Simulation summary

the gas-phase dissociation SiO(OH) → SiO + OH by CCSD(T)//ωB97X-D3(BJ) (remark: not checked against measurements) => bond dissociation energy at 0 K 2.55 eV
unimolecular decomposition of InH₃(g) to InH₂(g) and H(g) by ωB97M-V//ωB97X-D3(BJ) (remark: not checked against measurements) => bond dissociation energy at 0 K 3.06 eV
the gas-phase dissociation InCl(OH2) → InCl + H2O by B2GP-PLYP-D3(BJ)//ωB97X-D3(BJ) (remark: not checked against measurements) => bond dissociation energy at 0 K 0.36 eV
unimolecular decomposition of RuClBr₃(g) to RuBr₃(g) and Cl(g) by B2GP-PLYP-D3(BJ)//ωB97X-D3(BJ) (remark: not checked against measurements) => bond dissociation energy at 0 K 2.82 eV
gas-phase dissociation ZrCl4(NCMe) → ZrCl4 + MeCN, NCMe: acetonitrile by r2SCAN-D4//ωB97X-D3(BJ) (remark: not checked against measurements) => bond dissociation energy at 0 K 0.71 eV
unimolecular decomposition of SnH₃I(g) to SnH₃(g) and I(g) by B2GP-PLYP-D3(BJ)//ωB97X-D3(BJ) (remark: not checked against measurements) => bond dissociation energy at 0 K 2.80 eV
the gas-phase dissociation CuH → Cu + H by ωB97M-V//ωB97X-D3(BJ) (remark: not checked against measurements) => bond dissociation energy at 0 K 2.76 eV
the gas-phase dissociation SiFBr3 → SiFBr2 + Br by PBE0-D3(BJ)//ωB97X-D3(BJ) (remark: not checked against measurements) => bond dissociation energy at 0 K 3.85 eV
gas-phase dissociation i-C3F7CN → CF3CFCN + CF3, parent molecule: heptafluoroisobutyronitrile by PBE0-D3(BJ)//ωB97X-D3(BJ) (remark: not checked against measurements) => bond dissociation energy at 0 K 3.12 eV
gas-phase dissociation TaPhF4 → TaF4 + Ph by PBE0-D3(BJ)//ωB97X-D3(BJ) (remark: not checked against measurements) => bond dissociation energy at 0 K 3.44 eV
unimolecular decomposition of GaFBr(g) to GaBr(g) and F(g) by B2GP-PLYP-D3(BJ)//ωB97X-D3(BJ) (remark: not checked against measurements) => bond dissociation energy at 0 K 3.15 eV
the gas-phase dissociation RhH(PF3) → Rh(PF3) + H by ωB97M-V//ωB97X-D3(BJ) (remark: not checked against measurements) => bond dissociation energy at 0 K 2.63 eV